DFT results

C<sub>18</sub>H<sub>8</sub>Se<sub>4</sub> [P2<sub>1</sub>/c]; HSE06+D3; ⟨d⟩ from the Se site to its 2 NNs 1.875 Å
C<sub>8</sub>H<sub>6</sub>Se<sub>2</sub> [P2<sub>1</sub>/c]; HSE06+D3; ⟨d⟩ from the Se site to its 2 NNs 1.862 Å